Simulation summary

Compound & System & Method & Remark & k_t² [%] \\
\hline
B-substituted wurtzite GaN (4.17% cation-site substitution) & (0001)-oriented film at 0% biaxial strain, single Ga46B2N48 special quasirandom structure & r2SCAN & not checked against measurements & 1.2 \\
wurtzite AlN with Be on 4.17% of the cation sites and O on 4.17% of the anion sites & stress-free, one quasi-random Al46Be2N46O2 cell & HSE06 & the same calculation in r2SCAN+rVV10 missed its lab check & 7.4 \\
anion-substituted wurtzite Al0.75Sc0.25N with 2.08 C and 2.08 O atoms per 100 anion sites & unstressed, disorder represented by a single Al36Sc12CN46O quasirandom cell & r2SCAN & the same calculation in r2SCAN+rVV10 missed its lab check & 16.0 \\
Zn0.67Mg0.33O (wurtzite), Sc content 4.17% of cation sites, compensating cation vacancies 2.08% of cation sites & unstressed, disorder represented by a single Zn29Mg16Sc2O48 quasirandom cell & r2SCAN & not checked against measurements; functionals disagree widely & 21.0 \\
wurtzite AlN with La on 8.33% of the cation sites & (0001) film at -2% biaxial strain, one quasi-random Al44La4N48 cell & r2SCAN+rVV10 & this method missed its lab check & 3.5 \\
wurtzite GaN with Mg on 8.33% of the cation sites and Hf on 8.33% of the cation sites & (0001) film at +2% biaxial strain, one quasi-random Ga40Mg4Hf4N48 cell & r2SCAN & not checked against measurements & 6.8 \\
Zn/Zr co-substituted wurtzite AlN with cation-site fractions of 16.7% Zn and 16.7% Zr & (0001)-oriented film at -2% biaxial strain, single Al32Zn8Zr8N48 special quasirandom structure & r2SCAN & the same calculation in r2SCAN+rVV10 missed its lab check & 6.1 \\
Ga-substituted wurtzite Al0.67Sc0.33N (8.33% cation-site substitution) & unstressed, disorder represented by a single Al28Sc16Ga4N48 quasirandom cell & r2SCAN+rVV10 & this method missed its lab check & 19.8 \\
Y-substituted wurtzite Al0.75Sc0.25N (8.33% cation-site substitution) & (0001)-oriented film at +1% biaxial strain, single Al32Sc12Y4N48 special quasirandom structure & PBEsol & the same calculation in r2SCAN+rVV10 missed its lab check & 24.9 \\
Ca/Si co-substituted wurtzite AlN with cation-site fractions of 8.33% Ca and 8.33% Si & (0001)-oriented film at 0% biaxial strain, single Al40Ca4Si4N48 special quasirandom structure & r2SCAN & the same calculation in r2SCAN+rVV10 missed its lab check & 6.8 \\
La-substituted wurtzite AlN (16.7% cation-site substitution) & (0001)-oriented film at -1% biaxial strain, single Al40La8N48 special quasirandom structure & PBEsol & the same calculation in r2SCAN+rVV10 missed its lab check & 3.6 \\
AlN (wurtzite), Hf content 6.25% of cation sites, compensating cation vacancies 2.08% of cation sites & (0001)-oriented film at +2% biaxial strain, single Al44Hf3N48 special quasirandom structure & r2SCAN & the same calculation in r2SCAN+rVV10 missed its lab check & 15.5 \\
wurtzite AlN with Gd on 8.33% of the cation sites & (0001) film at +3% biaxial strain, one quasi-random Al44Gd4N48 cell & r2SCAN+rVV10 & this method missed its lab check & 16.3 \\
wurtzite AlN with Sr on 25% of the cation sites and Hf on 25% of the cation sites & stress-free, one quasi-random Al24Sr12Hf12N48 cell & LDA & the same calculation in r2SCAN+rVV10 missed its lab check & 14.5 \\
wurtzite Al0.67Sc0.33N with substitutional Hf (4.17% of cations) and substitutional C (4.17% of anions) & unstressed, disorder represented by a single Al30Sc16Hf2C2N46 quasirandom cell & HSE06 & the same calculation in r2SCAN+rVV10 missed its lab check & 25.0 \\
wurtzite GaN with Ca on 4.17% of the cation sites and Ta on 2.08% of the cation sites & stress-free, one quasi-random Ga45Ca2TaN48 cell & LDA & not checked against measurements & 2.2 \\
wurtzite GaN with In on 8.33% of the cation sites & (0001) film at -1% biaxial strain, one quasi-random Ga44In4N48 cell & r2SCAN & not checked against measurements & 1.2 \\
Mg/W co-substituted wurtzite AlN with cation-site fractions of 12.5% Mg and 4.17% W & unstressed, disorder represented by a single Al40Mg6W2N48 quasirandom cell & PBEsol & the same calculation in r2SCAN+rVV10 missed its lab check & 12.1 \\
Ca/Ge co-substituted wurtzite AlN with cation-site fractions of 4.17% Ca and 4.17% Ge & unstressed, disorder represented by a single Al44Ca2Ge2N48 quasirandom cell & HSE06 & the same calculation in r2SCAN+rVV10 missed its lab check & 7.0 \\
Y-substituted wurtzite Ga0.75Sc0.25N (2.08% cation-site substitution) & unstressed, disorder represented by a single Ga35Sc12YN48 quasirandom cell & PBEsol & not checked against measurements & 7.7 \\
wurtzite AlN with Be on 8.33% of the cation sites and Si on 8.33% of the cation sites & stress-free, one quasi-random Al40Be4Si4N48 cell & LDA & the same calculation in r2SCAN+rVV10 missed its lab check & 7.3 \\
Zn/Hf co-substituted wurtzite AlN with cation-site fractions of 12.5% Zn and 12.5% Hf & unstressed, disorder represented by a single Al36Zn6Hf6N48 quasirandom cell & r2SCAN & the same calculation in r2SCAN+rVV10 missed its lab check & 12.2 \\
wurtzite AlN with In on 16.7% of the cation sites and Y on 16.7% of the cation sites & stress-free, one quasi-random Al32In8Y8N48 cell & PBEsol & the same calculation in r2SCAN+rVV10 missed its lab check & 9.2 \\
wurtzite ZnO with Hf on 2.08% of the cation sites and compensating vacancies on 2.08% of the cation sites & stress-free, one quasi-random Zn46HfO48 cell & HSE06 & not checked against measurements & 9.7 \\
hexagonal wurtzite GaN with compensating cation and N vacancies at sublattice site fractions of 2.08% and 2.08% respectively & Ga47N47 supercell, cell shape and volume relaxed to zero stress & LDA & not checked against measurements; the gap is narrow, which makes responses unsure & 1.6 \\
Mg/Hf co-substituted wurtzite AlN with cation-site fractions of 25% Mg and 25% Hf & unstressed, disorder represented by a single Al24Mg12Hf12N48 quasirandom cell & PBEsol & the same calculation in r2SCAN+rVV10 missed its lab check & 39.3 \\
Mg/Hf co-substituted wurtzite AlN with cation-site fractions of 12.5% Mg and 12.5% Hf & unstressed, disorder represented by a single Al36Mg6Hf6N48 quasirandom cell & PBEsol & the same calculation in r2SCAN+rVV10 missed its lab check & 20.2 \\
Sc-substituted wurtzite GaN (8.33% cation-site substitution) & (0001)-oriented film at +1% biaxial strain, single Ga44Sc4N48 special quasirandom structure & r2SCAN+rVV10 & not checked against measurements & 3.9 \\
wurtzite AlN with Zn on 16.7% of the cation sites and Ge on 16.7% of the cation sites & stress-free, one quasi-random Al32Zn8Ge8N48 cell & PBEsol & the same calculation in r2SCAN+rVV10 missed its lab check & 3.9 \\
Y-substituted wurtzite AlN (16.7% cation-site substitution) & (0001)-oriented film at -1% biaxial strain, single Al40Y8N48 special quasirandom structure & PBEsol & the same calculation in r2SCAN+rVV10 missed its lab check & 8.7 \\
Al-substituted wurtzite Ga0.75Sc0.25N (16.7% cation-site substitution) & unstressed, disorder represented by a single Ga28Sc12Al8N48 quasirandom cell & r2SCAN+rVV10 & not checked against measurements & 8.8 \\
wurtzite Al0.67Sc0.33N with Mg on 4.17% of the cation sites and Si on 4.17% of the cation sites & stress-free, one quasi-random Al28Sc16Si2Mg2N48 cell & r2SCAN+rVV10 & this method missed its lab check & 20.8 \\